First-principles data

## HfBa₂O₄ in I4/mmm, tetragonal
derived from the RPA on formation and cohesion (on r²SCAN's orbitals) results
RPA formation energy per O atom: -6.03 eV

## AlMn₆Ge in C2/m, monoclinic
r²SCAN results
density: 6.33 g/cm³
ΔE vs. competing phases: 5 meV per atom
E_coh: 3.52 eV atom⁻¹
density of states at the Fermi level: 0.64 per eV per atom

## GaMn₅(111) surface in Cmmm, orthorhombic
r²SCAN results
surface energy σ: 1.7 J/m2

## Na₂H₄Te₂O₇ in P-1, triclinic
r²SCAN+rVV10 results
formation energy from the elements: -1.3 eV atom⁻¹

## La12Ni5Bi in Immm
r²SCAN results
formation energy from the elements: -0.3 eV atom⁻¹

## Zn5Se4S in I-4
r²SCAN+rVV10 results
magnetization M: 0.0 μB/atom

## NbTi₂Si in P4₂/n, tetragonal, double counting: fixed, bands: r2scan, kelvin: 600
r²SCAN+DMFT at 600 K with a fixed double counting, paramagnetic results
DMFT spectral gap in the paramagnetic state: 0.0 eV
m*/m_DFT from DMFT: 1.15
Sommerfeld coefficient γ per formula unit from DMFT: 7.7 mJ/(mol K²)
DMFT local moment m_loc on long timescales: 0.14 μ_B
equal-time local moment from DMFT: 1.74 μ_B

## Cu2V6O15 in P-1
r²SCAN results
remark: the magnetic order is undecided
max. atomic moment: 0.40 μ_B
magnetization: 0.03 T
magnitude of the spin polarization at the Fermi level: 17 %
energy of the lowest non-ferromagnetic order relative to the ferromagnetic state: -3 meV per magnetic atom